First-principles data

V3W (P4/mmm)
functional: DFT-LDA
density of states within about 0.2 eV of the Fermi energy: 1.355 states/eV per atom
mean Fermi speed: 4.061 10⁵ m/s

C6Nb3Ta2W (P3m1)
functional: HSE06 hybrid DFT
density of states within about 0.4 eV of the Fermi energy: 0.305 states/eV per atom